First-principles data

A self-supporting film (orientation (100), thickness 1.07 nm) of Cu [Fm-3m, #225] (6 atomic planes, ordered array of 7.8 F adatoms per nm² on the upper surface) was studied in r2SCAN, where its electronic density of states D(EF) per atom of the conducting material equals 0.203 states/(eV atom).